Simulation summary

- bare bixbyite In2O3(111), surface In atom (bonded to 5 O, and to O of the adsorbate; 1.3 Å below the adsorbate-free surface's top heavy atom; one of 2 alike) beside the adsorbed product of the step MoO2Cl2 → MoO2Cl* + Cl*, coverage 0.56 per nm²: r2SCAN+rVV10 (remark: the product may have lower forms) shortest In–O bond length 2.12 Å, d_max(In–O) 2.20 Å, In(surface)-O(adsorbate) bond distance 2.26 Å
- clean amorphous InGaZnO4 surface, surface In atom (bonded to 4 O, and to Cl of the adsorbate; 1.1 Å below the adsorbate-free surface's top heavy atom) beside intact adsorbed Si2Cl6, coverage 0.86 × 10¹⁴ cm⁻²: r2SCAN+rVV10 (remark: one small patch, and a learned potential made the glass; at best metastable, as a reacted form is lower) shortest In–O bond length 1.97 Å, d_max(In–O) 2.27 Å, In(surface)-Cl(adsorbate) bond distance 2.74 Å